[r2SCAN+rVV10] amorphous SiO2 with 4.1 OH per nm², reaction O-H* + Ru(dmpd)2 → O-Ru(dmpd)* + Hdmpd (Ru(dmpd)2 = bis(2,4-dimethylpentadienyl)ruthenium) at a full inhibitor layer of (dimethylamino)trimethylsilane (bound by SiMe3(NMe2) + H* → SiC3H9* + C2H7N; 2.8 per nm²), less one molecule per cell,, 1.45 nm² cell (remark: not checked against measurements; one patch of a glass that a learned potential made; the slab has a lower form): transition-state energy (relative to the separated reactants) = 0.58 eV, activation barrier (from the adsorbed state) = 1.33 eV, shift of the transition-state energy by the inhibitor (inhibited less uninhibited surface, each at its best site) = 0.48 eV, reaction energy (from the separated reactants to the adsorbed products) = 0.16 eV, reaction energy (from the separated reactants to the separated products) = 0.96 eV
[rev-vdW-DF2//r2SCAN+rVV10] bare W(110) surface, reaction MoOCl4 → MoOCl3* + Cl* at a full inhibitor layer of butanethiol (bound by BuSH → C4H9* + S* + ½ H2; 2.7 per nm²), 1.48 nm² cell (remark: not checked against measurements; an unconfirmed saddle; the inhibitors move aside, over an unknown barrier): transition-state energy (relative to the separated reactants) = -1.62 eV, activation barrier (from the adsorbed state) = 0.38 eV
[rev-vdW-DF2 on r2SCAN+rVV10 geometries] amorphous-phase Al₂O₃, reaction Al-O + H2S → Al-SH + H-O of one molecule with one Al-O bond, at one 1.75 Å bond picked as typical, with the attacked Al bonded to 4 O, and the leaving O to 3 Al at angles of 123° and 132° to the bond (remark: barely checked against measurements; a learned potential made the glass; other bonds change too; probably about 0.2 eV too low, to judge by coupled cluster on molecules; the search is unsure in glasses with a metal; the attacked bond doesn't fully break): transition-state energy (relative to the free gas and the empty glass) = 4.32 eV
[r2SCAN+rVV10] bare Ru(0001), reaction Ti(NMe2)4 → C8H23N4Ti* + H* (by C-H scission; Ti(NMe2)4 = tetrakis(dimethylamido)titanium) at a full inhibitor layer of acetylacetone (enol) (bound by Hacac → C5H7O2* + ½ H2; 2.5 per nm²), 1.57 nm² cell (remark: not checked against measurements; the inhibitors move aside, over an unknown barrier): transition-state energy (relative to the separated reactants) = 0.56 eV, activation barrier (from the adsorbed state) = 1.48 eV, shift of the transition-state energy by the inhibitor (inhibited less uninhibited surface, each at its best site) = 3.90 eV
[r2SCAN on r2SCAN+rVV10 geometries] organosilicate glass (SiCOH) with two methyl groups to three Si (modelled as Si27C18O45H54), reaction Si-CH3 + HCl → Si-Cl + CH4 of one molecule with one Si-CH3 bond, at one 1.84 Å bond picked as typical, with the attacked Si bonded to 3 O and 1 C, and the leaving C to 3 H and 1 Si at angles of 111°, 111° and 111° to the bond (remark: barely checked against measurements; the glass is a bond-switching model; probably about 0.2 eV too low, to judge by coupled cluster on molecules): transition-state energy (relative to the free gas and the empty glass) = 1.92 eV, activation barrier (from the molecule's lowest state beside the bond) = 1.94 eV
[optB88-vdW//r2SCAN+rVV10] amorphous HfO2 with 6.7 OH per nm², reaction O-[C3H9Si]* + HfCp2Me2 → O-Hf(C5H5)2Me* + [C3H9Si]Me (HfCp2Me2 = bis(cyclopentadienyl)dimethylhafnium) at a full inhibitor layer of (dimethylamino)trimethylsilane (bound by SiMe3(NMe2) + H* → SiC3H9* + C2H7N; 2.5 per nm²), 1.19 nm² cell (remark: not checked against measurements; from a constrained structure, not a true saddle; one patch of a glass that a learned potential made): transition-state energy (relative to the separated reactants) = 2.74 eV, activation barrier (from the adsorbed state) = 3.75 eV
[rev-vdW-DF2//r2SCAN+rVV10] pristine TiN(100), reaction [C4H4N]* + Ru(EtCp)2 → EtCp* + [C4H4N]Ru(EtCp)* (Ru(EtCp)2 = bis(ethylcyclopentadienyl)ruthenium) at a full inhibitor layer of pyrrole (bound by pyrrole → C4H4N* + ½ H2; 3.9 per nm²), 1.78 nm² cell (remark: not checked against measurements; from a constrained structure, not a true saddle; the constraint may raise the top): transition-state energy (relative to the separated reactants) = 2.24 eV, activation barrier (from the adsorbed state) = 2.65 eV
[optB88-vdW//r2SCAN+rVV10] amorphous Si₃N₄ film surface with NH₂ and NH site densities of 4.3 and 4.3 nm⁻², respectively, reaction C5H9O2* + H2 → tBuCOOH + H* at a full inhibitor layer of pivalic acid (bound by tBuCOOH + NH2* → C5H9O2* + NH3; 3.4 per nm²), 1.16 nm² cell (remark: r2SCAN+rVV10 missed its lab check on layers' densities and losses; a higher saddle may lie on the way; its edge-sharing tetrahedra may be unusually reactive; one patch of a glass that a learned potential made; the slab has a lower form): transition-state energy (relative to the separated reactants) = 1.84 eV, largest barrier from a minimum on the path itself = 1.81 eV